2H-MoTe2 (P63/mmc) with Re on 2% of the Mo sites (2.6×10²⁰ cm⁻³), bulk layered crystal, periodic array of neutral dopants, at the undoped r2SCAN+rVV10 lattice, site symmetry mm2, no spin-orbit coupling; TASK on r2SCAN+rVV10 geometries (remark: not checked against measurements; another form is close in energy, and other methods may prefer it); total moment μ_tot per dopant 1 Bohr magnetons; atom-resolved magnetic moment M(Re) 0.60 Bohr magnetons; local magnetic moment on the neighbors of Re -0.05 Bohr magnetons
NO on Ru(0001) in the presence of preadsorbed acac (2.5 ligands/nm²), 1.59 nm² cell, acac: acetylacetonate; rev-vdW-DF2; shortest N-Ru distance (adsorbate N, surface Ru) 2.02 angstrom; r(N–O) within the adsorbate 1.24 angstrom